compound	symmetry	method	crystallographic density Dx [g/cm^3]	formation energy with respect to competing phases [meV atom⁻¹]	cohesion energy [eV atom⁻¹]
Ag2HgCl4 (silver mercury chloride)	Fd-3m	r²SCAN+rVV10	5.36	31	2.48